Task: estimate the HSE06 result for CaV(AsO4)2 in C2/m.
Answer: largest sphere-integrated V moment magnitude 0.79 Bohr magnetons

Task: estimate the HSE06 result for NaCrVO5 in C2/c.
Answer: largest sphere-integrated Cr moment magnitude 1.74 Bohr magnetons and largest sphere-integrated O moment magnitude 0.21 Bohr magnetons

Q: What does HSE06 give for Li4FeWTe2O12 in P1?
A: The largest sphere-integrated Fe moment magnitude is 4.01 Bohr magnetons and the largest sphere-integrated W moment magnitude is 0.37 Bohr magnetons.

Q: What does HSE06 give for Cs3TiBr6 in C2/c?
A: The largest sphere-integrated Ti moment magnitude is 0.88 Bohr magnetons.

Task: estimate the HSE06 result for Ta3NbMoS10 in R3m.
Answer: largest sphere-integrated Nb moment magnitude 0.48 Bohr magnetons and largest sphere-integrated Ta moment magnitude 0.37 Bohr magnetons

Q: What does HSE06 give for KLi3Mn4F12 in Im-3?
A: The largest sphere-integrated Mn moment magnitude is 4.27 Bohr magnetons.

Q: What does HSE06 give for K5FeO4 in Pbca?
A: The largest sphere-integrated Fe moment magnitude is 3.75 Bohr magnetons and the largest sphere-integrated O moment magnitude is 0.18 Bohr magnetons.

Q: What does HSE06 give for beta-titanium tribromide in P6_3/mcm?
A: The largest sphere-integrated Ti moment magnitude is 0.78 Bohr magnetons.

Q: What does HSE06 give for Ba2YCu3O7 (yttrium barium copper oxide) in Pmmm?
A: The largest sphere-integrated Cu moment magnitude is 0.67 Bohr magnetons.

Task: estimate the HSE06 result for Ba2NiUO6 in Fm-3m.
Answer: largest sphere-integrated Ni moment magnitude 1.71 Bohr magnetons and largest sphere-integrated U moment magnitude 0.10 Bohr magnetons

Task: estimate the HSE06 result for CeTiF6 in Immm.
Answer: largest sphere-integrated Ce moment magnitude 0.94 Bohr magnetons and largest sphere-integrated Ti moment magnitude 0.73 Bohr magnetons

Task: estimate the HSE06 result for NaSrVF6 in P312.
Answer: largest sphere-integrated V moment magnitude 1.55 Bohr magnetons

Task: estimate the HSE06 result for K2RuO3(OH)2 in P212121.
Answer: largest sphere-integrated Ru moment magnitude 0.82 Bohr magnetons and largest sphere-integrated O moment magnitude 0.20 Bohr magnetons

Q: What does HSE06 give for SnVSbO6 in P-31c?
A: The largest sphere-integrated V moment magnitude is 1.54 Bohr magnetons.

Task: estimate the HSE06 result for Cs3RbRe2O8 in C2/m.
Answer: largest sphere-integrated Re moment magnitude 0.30 Bohr magnetons

Q: What does HSE06 give for CsMoH2Cl8 in P-1?
A: The largest sphere-integrated Mo moment magnitude is 0.69 Bohr magnetons.

Q: What does HSE06 give for CuTa2O6 (copper(II) tantalate) in C2/m?
A: The largest sphere-integrated Cu moment magnitude is 0.77 Bohr magnetons.

Q: What does HSE06 give for Tl2NpO2Cl4 in C2/m?
A: The largest sphere-integrated Np moment magnitude is 0.81 Bohr magnetons.

Task: estimate the HSE06 result for MgNiGeO4 in Imma.
Answer: largest sphere-integrated Ni moment magnitude 1.70 Bohr magnetons

Task: estimate the HSE06 result for LiBaCrF6 in P2_1/c.
Answer: largest sphere-integrated Cr moment magnitude 2.41 Bohr magnetons

Task: estimate the HSE06 result for Ag2SiF7 in C2/c.
Answer: largest sphere-integrated Ag moment magnitude 0.34 Bohr magnetons

Q: What does HSE06 give for Ta3Se4 in C2/m?
A: The largest sphere-integrated Ta moment magnitude is 0.74 Bohr magnetons.

Q: What does HSE06 give for Rb2U3IrO12 in R-3m?
A: The largest sphere-integrated Ir moment magnitude is 0.49 Bohr magnetons.

Task: estimate the HSE06 result for MnSnO4 in Cmmm.
Answer: largest sphere-integrated Mn moment magnitude 2.67 Bohr magnetons